formula & space group & theory & result \\
\hline
LiTaW2ON4 & P-6c2, no. 188 & r²SCAN & shear modulus 142 GPa; Young's modulus 356 GPa \\
Hf6WO6N6 & R-3, no. 148 & HSE & calculated least direct gap 2.96 eV \\
MgAlVO4 & Imma & r²SCAN+U & density 3.90 g/cm³; energy above competing phases 18 meV/atom \\
Ba3SrCa3 & R3, no. 146 & r²SCAN & spin polarisation of the current, negative for the minority spin 0.00 %; lowest plasma frequency of any direction 0.73 eV; highest plasma frequency of any direction 0.77 eV; resistivity times mean free path 117.6 10⁻¹⁶ Ω m²; resistivity times mean free path, along the best axis 115.6 10⁻¹⁶ Ω m²; resistivity times mean free path, along the worst axis 121.9 10⁻¹⁶ Ω m² \\